Computed values

[DFT-r2SCAN] LaAsP (P2_1/c), Ge substituting for As (Ge_As), Ge doping level: 12.5%: unit cell dimension a = 4.160 Å, length of lattice vector b = 6.822 Å, lattice parameter c = 10.64 Å, mean dopant-site bond length (CN = 2) = 2.459 Å, ΔV_atom/V_atom = -0.353 %
[DFT (LDA)] Ga4P2AsSb (P2221), Sn substituting for As, 1 in 4 (remark: doubtful: it includes the strain energy of another functional's geometry): energy of substitution = 1.54 eV
[rVV10] NbS2 (niobium(IV) sulfide) (P-6m2), two-dimensional crystal, 1-layer slab: heat of formation = -1.07 eV atom⁻¹
[DFT-PBEsol] Al2S2Se (I4_1md), neutral S vacancy (V_S), 40-atom cell, μ_i = μ_i(pure element): ΔE_f = 3.40 eV